According to PET-OMat-S (machine-learned potential), AlGa7N4P4 (P3m1, trigonal) has a lowest optical phonon at the zone centre (negative if imaginary) of 39.22 cm⁻¹.